Simulation summary

| Compound | Symmetry | Theory | Result |
|---|---|---|---|
| F5H6N2Sb | Pnma, orthorhombic | r2SCAN+rVV10 | N–H nearest-neighbor distance 1.03 angstrom; H–F nearest-neighbor distance 1.56 angstrom; Sb–F nearest-neighbor distance 1.95 angstrom |
| NiRhY2 | Fm-3m, cubic | r2SCAN meta-GGA | Y–Ni nearest-neighbor distance 2.94 angstrom; Y–Rh nearest-neighbor distance 2.94 angstrom |
| Br3I2Rb6 | C2/m, monoclinic | r2SCAN+rVV10 | Rb–Br nearest-neighbor distance 3.43 angstrom; Rb–I nearest-neighbor distance 3.62 angstrom |
| In2Ni2Zn | P-3m1, trigonal | r2SCAN meta-GGA | Ni–Zn nearest-neighbor distance 2.52 angstrom; Ni–In nearest-neighbor distance 2.56 angstrom |
| AsS | Pbcn | r2SCAN+rVV10 | As–S nearest-neighbor distance 2.25 angstrom |
| Li3Ta12O31 | Pm | r2SCAN meta-GGA | Ta–O nearest-neighbor distance 1.87 angstrom; Li–O nearest-neighbor distance 1.91 angstrom |
| CaGe2PtSi | I4mm, tetragonal | r2SCAN meta-GGA | Pt–Si nearest-neighbor distance 2.32 angstrom; Pt–Ge nearest-neighbor distance 2.51 angstrom; Ca–Si nearest-neighbor distance 3.25 angstrom |
| AsPd2Te | P-6m2, hexagonal | r2SCAN meta-GGA | Pd–As nearest-neighbor distance 2.66 angstrom; Pd–Te nearest-neighbor distance 2.75 angstrom |
| SrMg22Ga6 | Fm-3m | r2SCAN meta-GGA | Mg–Ga nearest-neighbor distance 2.70 angstrom; distance between nearest magnesium atoms 2.90 angstrom; Sr–Mg nearest-neighbor distance 3.42 angstrom |
| HfIn4Pd5 | P4/mmm, tetragonal | r2SCAN meta-GGA | Hf–Pd nearest-neighbor distance 2.78 angstrom; Pd–In nearest-neighbor distance 2.82 angstrom |
| Rb3Pm2ErO6 | C2/m | r2SCAN meta-GGA | Er–O nearest-neighbor distance 2.30 angstrom; Pm–O nearest-neighbor distance 2.39 angstrom; Rb–O nearest-neighbor distance 2.90 angstrom |
| MgSe14Si2Y6 | P3, trigonal | r2SCAN meta-GGA | Si–Se nearest-neighbor distance 2.25 angstrom; Mg–Se nearest-neighbor distance 2.69 angstrom; Y–Se nearest-neighbor distance 2.85 angstrom |